We ran DFT-r2SCAN on interstitial beryllium in orthorhombic CaLu2O4 in Pnma and found that its Be binding energy (one added atom) is -2.72 eV, its relaxation volume of one Be interstitial is -2.0 Å^3 and its change in total magnetization of the cell upon insertion of one Be atom is 2 μB.
We ran DFT-r2SCAN on interstitial Be in Ta2Al4C5 in R-3m and found that its Be binding energy (one added atom) is 0.29 eV, its relaxation volume of one Be interstitial is 3.8 Å^3 and its change in total magnetization of the cell upon insertion of one Be atom is 0.00 μB.
We ran DFT-r2SCAN on interstitial beryllium in orthorhombic Ti2NbSn in Cmcm and found that its Be binding energy (one added atom) is -2.39 eV, its relaxation volume of one Be interstitial is 13.0 Å^3 and its change in total magnetization of the cell upon insertion of one Be atom is 0.00 μB.
When interstitial Be in Sc5Ni4Si6 in Immm is calculated with DFT-r2SCAN, the Be binding energy (one added atom) is -1.41 eV, the relaxation volume of one Be interstitial is 7.3 Å^3 and the change in total magnetization of the cell upon insertion of one Be atom is 0.00 μB.
We ran DFT-r2SCAN on interstitial Be in Sc3Ge2 in P4/mbm (remark: in a cell of 20 atoms) and found that its Be binding energy (one added atom) is -1.24 eV and its relaxation volume of one Be interstitial is 12.5 Å^3.
When interstitial beryllium in orthorhombic Hg2CdTe2S in Cmc2_1 is calculated with r2SCAN+rVV10 (remark: with one Cd atom pushed out of its site, with the framework broken), the Be binding energy (one added atom) is -0.33 eV.
We ran DFT-r2SCAN on interstitial beryllium in cubic ErNi4In in F-43m (remark: 4f moments left out) and found that its Be binding energy (one added atom) is -2.00 eV, its relaxation volume of one Be interstitial is 13.5 Å^3 and its change in total magnetization of the cell upon insertion of one Be atom is 0.00 μB.
When interstitial beryllium in orthorhombic Mg2Ag3Ga in Cmmm is calculated with DFT-r2SCAN, the Be binding energy (one added atom) is -1.39 eV, the relaxation volume of one Be interstitial is 17.6 Å^3 and the change in total magnetization of the cell upon insertion of one Be atom is 0.00 μB.
We ran DFT-r2SCAN on interstitial beryllium in alpha-silicon nitride and found that its Be binding energy (one added atom) is -4.64 eV, its relaxation volume of one Be interstitial is 3.2 Å^3 and its change in total magnetization of the cell upon insertion of one Be atom is 0.00 μB.
When interstitial beryllium in monoclinic Ni5Ge3 in C2/c is calculated with DFT-r2SCAN (remark: with one Ni atom pushed out of its site, with the framework broken), the Be binding energy (one added atom) is -0.34 eV.
We ran DFT-r2SCAN on interstitial beryllium in orthorhombic Y8Si11 in Imm2 (remark: with one Si atom pushed out of its site, with the framework broken) and found that its Be binding energy (one added atom) is 0.30 eV.
When interstitial beryllium in monoclinic Hf5N2 in C2/c is calculated with DFT-r2SCAN, the Be binding energy (one added atom) is -1.26 eV, the relaxation volume of one Be interstitial is 9.2 Å^3 and the change in total magnetization of the cell upon insertion of one Be atom is 0.00 μB.
We ran DFT-r2SCAN on interstitial beryllium in hexagonal ZnHf3N2 in P6_3/mmc and found that its Be binding energy (one added atom) is 1.28 eV, its relaxation volume of one Be interstitial is 1.5 Å^3 and its change in total magnetization of the cell upon insertion of one Be atom is 0.00 μB.
We ran DFT-r2SCAN on interstitial beryllium in tetragonal Ba2Nb5O9 in P4/mmm and found that its Be binding energy (one added atom) is -2.38 eV, its relaxation volume of one Be interstitial is 8.8 Å^3 and its change in total magnetization of the cell upon insertion of one Be atom is 0.00 μB.
We ran DFT-r2SCAN on interstitial beryllium in hexagonal Nb5N6 in P6_3/mcm and found that its Be binding energy (one added atom) is -0.15 eV, its relaxation volume of one Be interstitial is 1.8 Å^3 and its change in total magnetization of the cell upon insertion of one Be atom is 0.00 μB.
When interstitial beryllium in orthorhombic ZrTiN in Pmmn is calculated with revTPSS, the Be binding energy (one added atom) is -1.14 eV, the relaxation volume of one Be interstitial is 9.8 Å^3 and the change in total magnetization of the cell upon insertion of one Be atom is 0.00 μB.
When interstitial beryllium in rhombohedral Ti3N2 in R-3c is calculated with DFT-r2SCAN, the Be binding energy (one added atom) is -1.70 eV, the relaxation volume of one Be interstitial is 6.4 Å^3 and the change in total magnetization of the cell upon insertion of one Be atom is 0.00 μB.
We ran DFT-r2SCAN on interstitial Be in tetragonal WSi2 in I4/mmm and found that its Be binding energy (one added atom) is -2.52 eV, its relaxation volume of one Be interstitial is 9.9 Å^3 and its change in total magnetization of the cell upon insertion of one Be atom is 0.00 μB.
When interstitial Be in Sr4Zr4O11 in Pm is calculated with DFT-r2SCAN, the Be binding energy (one added atom) is -2.77 eV, the relaxation volume of one Be interstitial is 6.3 Å^3 and the change in total magnetization of the cell upon insertion of one Be atom is 0.00 μB.
When interstitial beryllium in orthorhombic Ta4GaC2 in Cmcm is calculated with DFT-r2SCAN, the Be binding energy (one added atom) is -2.87 eV, the relaxation volume of one Be interstitial is 8.7 Å^3 and the change in total magnetization of the cell upon insertion of one Be atom is 0.00 μB.